{"formula": "Bi2 S3", "sg": "#12", "xc": "r2SCAN+rVV10", "remark": "has imaginary modes", "largest imaginary phonon frequency [1/cm]": -11, "maximum phonon frequency [1/cm]": 295, "maximum ωLO(Γ) [1/cm]": 295}
{"formula": "C1 N2 O2 Tm2", "sg": "#164", "case": "electrons as charge carriers", "xc": "r2SCAN + SOC", "Seebeck coefficient α for a doping density of 1e+18/cm³ at 600 K [μV K⁻¹]": -544, "Seebeck coefficient α for a doping density of 1e+19/cm³ at 600 K [μV K⁻¹]": -348, "Seebeck coefficient α for a doping density of 1e+20/cm³ at 600 K [μV K⁻¹]": -167, "Seebeck coefficient α for a doping density of 1e+21/cm³ at 600 K [μV K⁻¹]": -66}
{"formula": "Li4 N3 Ta1", "sg": "#73", "xc": "DFT-r2SCAN", "αe": 1.72, "Eb (electron polaron) [meV]": 138, "effective mass of the electron polaron [m₀]": 1.7, "average LO phonon energy [meV]": 79}
{"formula": "Al1 In1 Mn1 S4", "sg": "#82", "xc": "r2SCAN and HSE06", "maximum thickness-shear-mode (TSM) coupling coefficient k² [%]": 2.3, "maximum e31,f [C m⁻²]": 0.29, "maximum piezoelectric energy-harvesting figure of merit (FOM) [GPa]": 1.1}